Calculated properties

r2SCAN+rVV10 gives the (0001) surface of Ga2PSe (P-3m1) an ionization potential of 5.3 eV. r²SCAN predicts that Ac2BeO4 (101) (P21/c) has an ionization potential of 5.0 eV. r2SCAN+D4 predicts that the (001) surface of GeSeS (Pmmn) has an ionization potential of 5.2 eV. r²SCAN gives the (010) surface of Zn2HfTiN4 (Pmn21) an ionization potential of 5.8 eV. r2SCAN+rVV10 gives Ba2AuP (111) (Cmcm) an ionization potential of 2.5 eV. r2SCAN+rVV10 gives Ga2BiSb (110) (I-42d) an ionization potential of 4.4 eV. r2SCAN+rVV10 predicts that the (100) surface of CdSb2 (P21/c) has an ionization potential of 4.4 eV. r²SCAN gives ZnInON (11-20) (P3m1) an ionization potential of 5.5 eV. r2SCAN+rVV10 predicts that Rb2CdGeTe4 (011) (Fddd) has an ionization potential of 4.4 eV. r²SCAN predicts that AcHO (100) (Pnma) has an ionization potential of 5.0 eV. r²SCAN predicts that Be2Si5N8 (010) (Pmn21) has an ionization potential of 6.0 eV. r2SCAN+rVV10 predicts that the (0001) surface of ZnAs2Cl2 (P-3m1) has an ionization potential of 5.0 eV.